Simulation summary

According to r²SCAN, HfCo4Pd (F-43m) has a wavelength (dip in reflectance) of 470 nm and a reflectance (dip in reflectance) of 52 %.

At the r²SCAN shifted to the HSE06 gap level, the rubidium cerium copper fluoride Rb₂CeCu₃F₁₂ (#8) shows an onset of direct absorption at 1 per μm of 3.20 eV, a calculated onset above band gap of 0.02 eV, an onset of direct absorption at 10 per μm of 3.31 eV, a direct absorption at 589 nm of 0.00 per μm and an efficiency of an ideal solar cell 0.5 μm thick by direct absorption of 2.8 %.